Computed values

Within HSE06@PBE, the (100) facet of anatase-type zirconia (I41/amd) (8.1 Å film) is found to have an EA of 2.2 eV. In experiments on ZrO2 (phase not stated), the electron affinity is 2.07 eV.
The neutral oxygen vacancy (V_O) (site 3 of 5) in In2GeSiO7 (Cm) (33-atom cell) was studied in BLYP+D3(BJ), where its calculated maximum bandgap in the neighbourhood of the Fermi energy equals 2.372 eV and its calculated E_gap (HOMO-LUMO) equals 2.372 eV.
A substitutional arsenic impurity at the tellurium site (As_Te) (next to 1 Bi and 2 Sb) in BiSbTe3 (Cm) (16.7% As) was studied in PBE+D3(BJ), where its lattice parameter a equals 15.82 angstrom, its cell parameter along the b axis equals 4.272 angstrom, its c equals 8.961 angstrom, its average distance from the dopant site to its 3 nearest neighbors equals 2.796 angstrom and its ΔV_atom/V_atom equals -4.627 %.
GaInN2 (P3m1) was studied in PBEsol, where its cell volume per atom equals 13 Å3/atom.
A substitutional tantalum impurity at the niobium site (Ta_Nb) in niobium disulfide (P63/mmc) (1 in 8) was studied in vdW-DF (remark: doubtful: the cells may differ in a second way, such as a distortion that only some of them made, so their differences needn't come from the stated change), where its electronic DOS in a window of about ±0.4 eV centered on the Fermi energy equals 0.660 states/eV per atom.
The (010) facet of AlGaTlP3 (Imm2) (6.0 Å film) was studied in PBE, where its average distance from each atom to its closest neighbor equals 2.424 angstrom, its separation of the film's two opposite outermost atomic planes equals 4.659 angstrom and its shortest interatomic distance d_min equals 2.363 angstrom.
Within PET-OMat-S (machine-learned potential), a substitutional molybdenum impurity at the chromium site (Mo_Cr) in cubic Laves phase Cr2Nb (1 in 16) is found to have an energy of substitution of 0.3 eV.
Within TPSS, barium aluminum niobate (Pmm2) is found to have a cell volume per atom of 13 Å3/atom.
A neutral Sb vacancy in Ga2PSb (P-4m2) (32-atom cell, from the pure elements) was studied in PBE, where its energy of formation equals 1.7 eV.
The (110) facet of indium nitride (F-43m) (8.9 Å film) was studied in LDA, where its ionization potential equals 5.5 eV.
Within PBE, the neutral oxygen vacancy (V_O) (site 2 of 6) in YLa3O6 (P3m1) (30-atom cell) is found to have a calculated maximum bandgap in the neighbourhood of the Fermi energy of 3.010 eV and a calculated E_gap (HOMO-LUMO) of 0.786 eV.
Within PET-OMAD-S (machine-learned potential), the (11-20) surface of AlV (P-6m2) (4.1 Å film) is found to have an E_surf of 1.9 J m-2.